First-principles data

r²SCAN+rVV10 gives tetragonal (P42/nmc) Hf0.5Zr0.5O2 with Ga on 6.25% of the cation sites and compensating vacancies on 1.56% of the O sites (clamped to the polar phase's (111) plane at -3% biaxial strain, in its own lowest orientation, one quasi-random Hf15Zr15Ga2O63 cell) (remark: the tetragonal cell is distorted, and is tetragonal only on average) a mass density ρ of 8.012 g cm⁻³ and an effective frequency of the polar phonons of 268 cm⁻¹.